Crystal & Space group & Case & Theory & Remark & Result \\
\hline
(010) TlCdSb surface & Pnma & slab thickness = 9.9 Å & r²SCAN & - & CBM depth below vacuum 3.64 eV \\
(110) ordered PbS$_{0.5}$Se$_{0.5}$ surface & P4/nmm & slab thickness = 12.3 Å & HSE03 & - & CBM depth below vacuum 2.99 eV \\
CuAuAg$_7$ & P312 & - & HISS & - & mean atomic volume 17.1 Å³ per atom \\
(110) Fe$_2$Al surface & I4$_1$/amd & slab thickness = 3.8 Å & PBEsol & doubtful & spin polarization near the Fermi level -44.51 % \\